Simulation summary

| compound | system | functional | remark | heat of reaction ΔH at 298 K [kJ mol⁻¹] |
|---|---|---|---|---|
| gas-phase oxidative addition of CH4 to IrH(PF3)3 to form IrH2(CH3)(PF3)3 | - | PBE0-D3(BJ)//ωB97X-D3(BJ) | the same calculation in ωB97M-V missed its lab check on transition metals' reaction enthalpies | -30.7 |
| protonolysis reaction SiH2ClOCH3(g) + CH3OH(g) → SiH2(OCH3)2(g) + HCl(g) | - | CCSD(T)//ωB97X-D3(BJ) | - | -11.2 |
| gas-phase ligand-exchange reaction NbI5 + TiCl4 → NbClI4 + TiCl3I | - | PW6B95-D3(BJ)//ωB97X-D3(BJ) | not checked against measurements | 4.4 |
| gas-phase protolysis Co(tmeda)Cl2 + (CH3)3CNH2 → Co((CH3)3CNH)(tmeda)Cl + HCl | tmeda: tetramethylethylenediamine | PBE0-D3(BJ)//ωB97X-D3(BJ) | the same calculation in ωB97M-V missed its lab check on transition metals' reaction enthalpies | 130.5 |